Simulation summary

According to r²SCAN, Ca3MoO6 (P21/c, no. 14) has a 44 component of the elastic stiffness tensor in Voigt notation of 72.7 GPa, a 55 component of the elastic stiffness tensor in Voigt notation of 59.9 GPa, a 66 component of the elastic stiffness tensor in Voigt notation of 70.5 GPa, a 15 component of the elastic stiffness tensor in Voigt notation of 0.2 GPa, a 25 component of the elastic stiffness tensor in Voigt notation of -17.3 GPa and a 35 component of the elastic stiffness tensor in Voigt notation of 20.5 GPa. At the r2SCAN+U+rVV10 level, NH4FePO4·H2O (Pc) shows a 11 component of the elastic stiffness tensor in Voigt notation of 93.7 GPa, a 12 component of the elastic stiffness tensor in Voigt notation of 31.9 GPa, a 13 component of the elastic stiffness tensor in Voigt notation of 40.8 GPa, a 22 component of the elastic stiffness tensor in Voigt notation of 67.3 GPa, a 23 component of the elastic stiffness tensor in Voigt notation of 45.5 GPa and a 33 component of the elastic stiffness tensor in Voigt notation of 114 GPa.